| compound | space group | case | method | result |
|---|---|---|---|---|
| ordered Zr₀.₂₅Hf₀.₇₅Si | Pm | +1.2% (001) biaxial strain | PET-OMat-S (machine-learned potential) | cell volume per atom 17.5 Å3/atom |
| Ga₂AlAs₃ | Imm2 | - | HSE06@PBE | calculated E_gap 1.33 eV |